{"compound": "bare NiSi(010), in the setting Pnma, whose b is the shortest axis", "system": "surface Ni atom (bonded to 4 Si, and to C of the adsorbate; 0.2 Å above the adsorbate-free surface's top heavy atom) beside intact adsorbed Cr(CO)6, coverage 0.89 per nm²", "method": "RPBE ΔSCF on r2SCAN+rVV10 geometries", "remark": "its lab check passed, but had no case like this; the thin slab distorts; the surface is metastable, as it has a lower form; its calibration, in a metal, may not carry over; at best metastable, as a reacted form is lower", "Ni 2p3/2 core-level binding energy (CLBE, Fermi-level reference, aligned to one measured peak) [eV]": 852.97}